DFT results

formula & system & method & remark & result \\
\hline
amorphous SiOCN with 11% H (modelled as Si40O40N18C10H14) & one Kr atom, at one cell's bottleneck, in a ring of 9 Si, 2 C, 4 N and 3 O atoms, centred 1.82 Å from the nearest atom of the undisturbed glass, closest contact Kr to H 2.44 Å, at the transition state & r2SCAN+rVV10 & the glass is a bond-switching model & net Bader charge of the krypton atom 0.02 e; max. atomic displ. (host atoms) 1.48 Å; E$_{strain}$ (glass) 0.75 eV \\
Si$_2$N$_2$O glass & one Kr atom, lowest-energy interstitial site of one cell, centre 2.68 Å from the nearest pristine host atom, shortest contact with the host Kr···N 2.81 Å, static configuration & r2SCAN+rVV10 & a learned potential made the glass; bonds of the glass change; counted from a lower form of the glass & net Bader charge of the krypton atom 0.00 e; max. atomic displ. (host atoms) 1.34 Å; E$_{strain}$ (glass) 0.15 eV \\
standard-density a-SiO$_2$ network prepared by the bond-switch technique & one Kr atom, at the transition state in the bottleneck of one simulation cell, within a ring of 8 Si and 8 O, centered 2.04 Å from the nearest atom of the unperturbed glass, shortest contact Kr···O 2.70 Å & r2SCAN+rVV10 & the glass is a bond-switching model & net Bader charge of the krypton atom 0.02 e; max. atomic displ. (host atoms) 0.70 Å; E$_{strain}$ (glass) 0.93 eV \\
amorphous hydrogenated carbon (a-C:H) containing 36 at.% hydrogen (C$_{96}$H$_{54}$ model) & one Kr atom, lowest-energy interstitial site of one cell, centre 2.89 Å from the nearest pristine host atom, shortest contact with the host Kr···H 2.90 Å, static configuration & r2SCAN+rVV10 & the glass is a bond-switching model & net Bader charge of the krypton atom 0.00 e; max. atomic displ. (host atoms) 0.01 Å; E$_{strain}$ (glass) 0.00 eV \\
BPSG dielectric containing three boron and two phosphorus atoms per 14 silicon atoms (represented by Si$_{28}$B$_6$P$_4$O$_{75}$) & one Kr atom, geometry: transition state, site: bottleneck of one cell, ring atoms: 5 Si, 1 B, 1 P, 7 O, center to nearest atom of undisturbed glass: 2.05 Å, closest contact: Kr–O 2.66 Å & r2SCAN+rVV10 & the glass is a bond-switching model & net Bader charge of the krypton atom 0.02 e; max. atomic displ. (host atoms) 0.62 Å; E$_{strain}$ (glass) 0.64 eV \\
HfO$_2$ glass & one Kr atom, saddle point at one simulation cell's bottleneck, ring of 5 Hf + 5 O, centred 0.69 Å from the closest atom of the pristine glass, closest contact Kr···Hf 2.53 Å & r2SCAN+rVV10 & a learned potential made the glass; bonds of the glass change; a lower path may be missing & net Bader charge of the krypton atom 0.03 e; max. atomic displ. (host atoms) 3.08 Å; E$_{strain}$ (glass) 5.24 eV; residual strain energy after gas removal 0.84 eV \\
Si$_3$N$_4$ glass & one Kr atom, saddle point at one simulation cell's bottleneck, ring of 5 Si + 5 N, centred 1.04 Å from the closest atom of the pristine glass, closest contact Kr···Si 2.20 Å & r2SCAN+rVV10 & a learned potential made the glass; bonds of the glass change & net Bader charge of the krypton atom -0.07 e; max. atomic displ. (host atoms) 1.56 Å; E$_{strain}$ (glass) 3.06 eV; residual strain energy after gas removal 0.40 eV \\
fluorosilicate glass (SiOF) with 7% F (modelled as Si36F8O68) & one Kr atom, at one cell's lowest site, centred 2.99 Å from the nearest atom of the undisturbed glass, closest contact Kr to F 3.12 Å, at rest & r2SCAN+rVV10 & the glass is a bond-switching model & net Bader charge of the krypton atom 0.02 e; max. atomic displ. (host atoms) 0.14 Å; E$_{strain}$ (glass) 0.02 eV \\